orthorhombic Co3MoW2 [No. 25], (110) slab, 6.4 Å slab | PBEsol | work function: 4.97 eV
Sr8Ag [I4/mmm] | TM | calculated band gap: 0.00 eV
LaBS3 [P21/m] | r²SCAN | energy of formation: -1.52 eV/atom
InGa4NAs4 [R3m], (11-20) surface, 5.9 Å film | HISS | calculated smallest direct gap: 1.502 eV